Task: estimate the DFT (PBEsol) result for the band of the Si-O stretch of OH bonded to Si (mixed with the bend of OH bonded to Si; motion of the slab's own bonds; the higher in wavenumber of 2 such; one mode per cell) at the reacting site before the step O-H* + Hf(NEtMe)4 → O-Hf(NEtMe)3* + HNEtMe on a-SiO2 surface at a coverage of 4.1 OH/nm² (A_cell = 1.5 nm²) (remark: one small patch, and a learned potential made the glass).
Answer: mean length of the stretching bonds 1.602 Å

Task: estimate the rev-vdW-DF2 result for the band of the O-H stretch of hydrogen-bonded OH bonded to two Hf (the 3rd highest in wavenumber of 3 such; one mode per cell) at the reacting site before the step O-H* + (O)2HfCl2* → (O)3HfCl* + HCl (earlier: HfCl4 binds at O-H and loses Cl as HCl, then the grafted group loses Cl as HCl to another O-H; one surface proton had also moved) on hydroxylated monoclinic HfO2(001), with 7.6 bridging OH per nm² (1.1 nm² cell).
Answer: mean length of the stretching bonds 1.015 Å

Task: estimate the r2SCAN+rVV10 result for the band of the Sn-H stretch of SnH bonded to three Si (one mode per cell) at the reacting site after the step AsH3(g) → AsH2* + H* (at the two atoms of one dimer (bare Si and bare Sn)) on clean Si(001)-2×1 (2.4 nm² cell) (remark: the product may have lower forms).
Answer: mean length of the stretching bonds 1.715 Å and Cartesian force constant between the bond's two atoms (along the bond) 12.4 eV/Å²

Q: What does rev-vdW-DF2 give for the band of the symmetric C-H stretch of CH2 bonded to C and three Ru (one mode per cell) at the reacting site after the step ZnEt* → Zn* + Et* (earlier: ZnEt2 dissociates at its bond to Et) on clean (0001) surface of ruthenium (A_cell = 1.0 nm²) (remark: the product may have lower forms)?
A: The mean length of the stretching bonds is 1.163 Å.

Task: estimate the DFT (PBEsol) result for the band of the Si-O stretch of OH bonded to Si (4 modes per cell) at the reacting site before the step O-H* + Hf(NMe2)4 → O-Hf(NMe2)3* + HNMe2 on β-Si3N4(0001) with 6.0 OH/nm² and 6.0 NH/nm² (A_cell = 1.5 nm²).
Answer: mean length of the stretching bonds 1.638 Å

Q: What does r2SCAN+rVV10 give for the band of the Hf-O stretch of O bonded to Ga and Hf (mixed with the Ga-O stretch of O bonded to Ga and Hf; one mode per cell) at the reacting site after the step O-H* + HfCl4 → O-HfCl3* + HCl on a-InGaZnO4 surface at a coverage of 6.9 OH/nm² (A_cell = 1.2 nm²) (remark: one small patch, and a learned potential made the glass; the product may have lower forms)?
A: The mean length of the stretching bonds is 1.867 Å, the Cartesian force constant between the bond's two atoms (along the bond) is 29.1 eV/Å² and the share of the named motion in the band is 55 %.

Task: estimate the r2SCAN+rVV10 result for the band of the symmetric C-H stretch of CH3 bonded to N (one mode per cell) at the reacting site after the step SiMe3(NMe2) → SiMe3* + NMe2* on clean (110) surface of molybdenum (A_cell = 1.1 nm²) (remark: the product may have lower forms).
Answer: mean length of the stretching bonds 1.103 Å and Cartesian force constant between the bond's two atoms (along the bond) 26.4 eV/Å²

Task: estimate the rev-vdW-DF2 result for the band of the S-C stretch of CH2 bonded to C and S (one mode per cell) at the reacting site after the step EtSH → SEt* + H* (EtSH dissociates at a bond to H) on bare Co(0001) (0.8 nm² cell) (remark: the product may have lower forms).
Answer: mean length of the stretching bonds 1.860 Å